Calculations on the Ne + P system (two neutral atoms in free space) (lowest-energy spin-unrestricted solution found) with scalar-relativistic r²SCAN yield a net number of unpaired spins (0.8 Å apart) of 1, a net number of unpaired spins (0.9 Å apart) of 1, a net number of unpaired spins (1 Å apart) of 1, a net number of unpaired spins (1.1 Å apart) of 1, a net number of unpaired spins (1.2 Å apart) of 1 and a net number of unpaired spins (1.3 Å apart) of 1. Calculations on cubic Lu<sub>4</sub>Rh<sub>7</sub>Ge<sub>6</sub> in Im-3m, no. 229 (DFT-r2SCAN optimised crystal structure) with DFT-PBEsol yield a mean Fermi velocity of 3.56 ×10⁵ m/s. Calculations on an O monovacancy in monoclinic hafnium(IV) oxide (charge -1, spin 1/2, on the O site with 4 Hf at a mean 2.20 Å, about C1 symmetry, nucleus: Hf with 6 O at 2.05 to 2.25 Å, 3.39 Å from the atom with the most spin) with PBEsol on HSE06 geometries (remark: hardly checked against measurements for such a metal; the orbital term is left out, and may be large; the isotropic part lacks core polarization) yield an isotropic ¹⁷⁷Hf hyperfine coupling a of 35.0 MHz and an axial ¹⁷⁷Hf hyperfine coupling b (A∥ = a + 2b) of 3.63 MHz. With ωB97M-V/SMD//B3LYP-D4, we obtain for the second transition state in the aqueous cleavage of the Si-F bond of SiH(SiH3)2-F (a cluster model of silicon after a halogen's etch) by acid hydrolysis with H3O⁺ (3 further explicit waters, etchant at 1 mol/L, associative path; at this point: Si-F breaks and 2 H transfers) a Si-F Wiberg bond order (bond to the leaving group) of 0.16, an intrinsic atomic orbital charge on the central Si of 0.59 e and an intrinsic atomic orbital charge on the leaving F of -0.56 e. With DFT-PBEsol, we obtain for Cl solute at the Σ5(310)[001] STGB in bcc Mo (1 solute atom per 0.78 nm²) (remark: only its sign in r2SCAN was checked against measurements) a Rice-Wang change in the work of separation per solute atom (negative if embrittling) (solute left where the cleavage finds it) of -4.03 eV. With HSE06 on r²SCAN geometries, we obtain for a Ga atom (bonded to 4 O at 1.81 to 1.88 Å) in amorphous indium gallium oxide with an atomic In:Ga ratio of 3:1 (pristine structure from quench run 2) (remark: such values missed their lab check; a learned potential made the glass) a quadrupole coupling C_Q of ⁷¹Ga of 18.8 MHz. With DFT-r2SCAN, we obtain for an In atom (neighbours O at 1.99, 2.02, 2.10 and 2.10 Å; nearest metal Zn at 3.17 Å; 3.18 Å from the defect) at interstitial H (charge 0; as H on metal; nearest metals Zn at 1.7 Å, Zn at 2.8 Å, Ga at 2.9 Å, In at 3.2 Å and In at 3.3 Å) in amorphous 2:1:2 indium-gallium-zinc oxide (remark: a learned potential made the glass; the structure isn't a minimum in HSE06; this form is never the stable one in HSE06) a net s spin on the atom (in its PAW sphere) of -0.001 electrons, a net p spin on the atom (in its PAW sphere) of -0.001 electrons and a net d spin on the atom (in its PAW sphere) of 0.000 electrons. With optB88-vdW//r²SCAN+rVV10, we obtain for the reaction aniline → NHPh* + H* (by N-H scission) on Co(0001), with a full layer of H in fcc hollows (0.84 nm² cell) (remark: not checked against measurements) a reaction energy (from the separated reactants to the adsorbed products) of 1.20 eV. Calculations on gaseous WOI⁺ (triplet, cation of: iodooxotungsten) with ωB97X-D3(BJ) yield a Hirshfeld charge on the W atom of 0.95 e, a Hirshfeld charge on the O atom of -0.16 e, a Hirshfeld charge on the I atom of 0.21 e, a Hirshfeld spin population on the W atom of 1.95, a Hirshfeld spin population on the O atom of -0.06 and a Hirshfeld spin population on the I atom of 0.11. Calculations on EtSH adsorbed on Si(100)-(2×1), with one OH and one H on each dimer, and every OH on the same side of the row (molecularly adsorbed at 0.85 per nm²) with CCSD(T)-corrected RPA+rSE//r²SCAN+rVV10 (remark: not checked against measurements) yield an adsorption energy (negative if bound) of -0.50 eV. With B2GP-PLYP-D3(BJ)//ωB97X-D3(BJ), we obtain for the gas-phase dissociation Pd(hfac) → Pd + hfac (hfac: hexafluoroacetylacetonato) (remark: not checked against measurements) a bond dissociation energy at 0 K of 3.10 eV. With DFT-r2SCAN, we obtain for WTe2 in Pmn21 (r2SCAN structure, axes a < b < c) (remark: without dispersion, so weakly bound layers or chains may lie too far apart; its Fermi surface is small, so slight doping could change this greatly) a ballistic conductance per area (across the (001) plane) of 0.0148 ×10¹⁵ S/m², a ballistic conductance per area (across the (100) plane) of 0.0389 ×10¹⁵ S/m², a ballistic conductance per area (across the (010) plane) of 0.0439 ×10¹⁵ S/m², a ballistic conductance per area (across the (110) plane) of 0.0398 ×10¹⁵ S/m², a ballistic conductance per area (across the (101) plane) of 0.0381 ×10¹⁵ S/m² and a ballistic conductance per area (across the (011) plane) of 0.0410 ×10¹⁵ S/m².